Within r²SCAN+rVV10, the band of the bend of OH bonded to Si (mixed with the Si-O stretch of OH bonded to Si; 3 modes per cell) at the reacting site after the step O-H* + O-HfBr3* → (O)2HfBr2* + HBr (earlier: HfBr4 binds at O-H and loses Br as HBr) on a-SiO2 terminated by OH at an areal density of 4.1 nm⁻² (1.5 nm² cell) (remark: such values missed their lab check in r2SCAN+rVV10; one small patch, and a learned potential made the glass; the product may have lower forms; less sure, as it couples to atoms that were held) is found to have a harmonic freq. (intensity-weighted avg.) of 883 1/cm.